Calculated properties

* N vacancy in a stack of monoclinic HfO2(010) between TiN(001) electrodes with 7.5 more O per nm², at interface 1, in the electrode monolayer next to the oxide, with 5 Ti–defect bonds, 9.4×10¹³ cm⁻²: hybrid DFT (HSE06) (remark: one site in one model; the defect moves or rebonds away from this site; includes a wider rearrangement of the stack; not checked against measurements) defect formation energy at the electrode Fermi level, referenced to N2 molecules -0.23 eV
* H_i in the W(110)/a-HfO2/W(110) stack with 6.2 excess O per nm², 3.8 Å deep in the electrode from interface 1, areal density 8.8×10¹³ cm⁻²: DFT (PBEsol) (remark: one site in one model; not checked against measurements) defect formation energy at the electrode Fermi level, referenced to H2 molecules 0.53 eV
* an O vacancy in a stack of monoclinic HfO2(010) between Mo(110) electrodes with 5.6 more O per nm², 4.5 Å from the electrode's outer plane at interface 1, in the monoclinic HfO2, at a site bonded to 3 Hf, 9.4×10¹³ per cm²: LAK (remark: one site in one model; not checked against measurements) defect formation energy at the electrode Fermi level, referenced to O2 molecules 6.44 eV, E_scav(O), this site → interstitial in the electrode interior (negative = exothermic) 5.78 eV, ΔE_seg of O from this site to the nearer interface (negative = favourable) 2.63 eV
* vacant O site in a stack of non-crystalline SiO2 between TiN(001) contacts with 1.7×10¹⁴ more O atoms per cm², within the amorphous SiO2 layer, d = 10.1 Å from the electrode's outermost plane, interface 1, 2 Si neighbours, 8.6×10¹³ cm^-2: DFT (r2SCAN) (remark: one site in one model; not checked against measurements) defect formation energy at the electrode Fermi level, referenced to O2 molecules 6.15 eV, E_scav of this O onto an interior N site of the electrode, that N pushed towards or into the interface (negative = favourable) 4.26 eV, ΔE_scav for O from this site into a N vacancy already present in the electrode (< 0 favourable) 1.45 eV, ΔE_seg of O from this site to the nearer interface (negative = favourable) 2.19 eV
* O vacancy in a stack of amorphous HfO2 sandwiched between Ti3AlC(001) electrodes, within the amorphous HfO2 layer, d = 3.6 Å from the electrode's outermost plane, interface 2, 3 Hf neighbours, 7.2×10¹³ cm^-2: LAK (remark: one site in one model; far spins add noise; not checked against measurements) defect formation energy at the electrode Fermi level, referenced to O2 molecules 6.88 eV, E_scav(O), this site → interstitial in the electrode interior (negative = exothermic) 2.82 eV, ΔE_scav for O from this site into a C vacancy already present in the electrode (< 0 favourable) 1.42 eV, ΔE_seg of O from this site to the nearer interface (negative = favourable) 1.43 eV
* interstitial H in a stack of orthorhombic Hf0.5Zr0.5O2 between TiN(111) electrodes, 2.6 Å deep in the electrode from interface 1, areal density 6.3×10¹³ cm⁻²: LAK (remark: one site in one model; far spins add noise; not checked against measurements) defect formation energy at the electrode Fermi level, referenced to H2 molecules 2.15 eV
* O vacancy in a stack of amorphous Al2O3 sandwiched between TiN(001) electrodes, within the amorphous Al2O3 layer, d = 8.7 Å from the electrode's outermost plane, interface 2, 3 Al neighbours, 8.6×10¹³ cm^-2: DFT (r2SCAN) (remark: one site in one model; not checked against measurements) defect formation energy at the electrode Fermi level, referenced to O2 molecules 6.68 eV, E_scav of this O onto an interior N site of the electrode, that N pushed towards or into the interface (negative = favourable) 7.38 eV, ΔE_scav for O from this site into a N vacancy already present in the electrode (< 0 favourable) 2.07 eV, ΔE_seg of O from this site to the nearer interface (negative = favourable) 2.28 eV
* a W vacancy in a stack of amorphous SiO2 between W(110) electrodes with 1.8 more O per nm², in the electrode's outer plane at interface 1, at a site bonded to 2 O + 8 W, 8.8×10¹³ per cm²: hybrid DFT (HSE06) (remark: one site in one model; a hybrid's energy for a metal is a doubtful reference; not checked against measurements) formation energy at the electrode's Fermi level (against bcc W) 1.40 eV